First-principles data

With PBEsol on r2SCAN+rVV10 geometries, we obtain for an unsupported 6-cation-layer ZrO2 (001) slab cleaved from the tetragonal P42/nmc phase (Miller indices based on a 3.6 × 3.6 × 5.2 Å unit cell, relaxed in-plane lattice constants, areas taken before relaxation, unpassivated) (remark: not checked against measurements) a parent-crystal ΔE vs. bulk monoclinic (P21/c) of 78.7 meV per cation.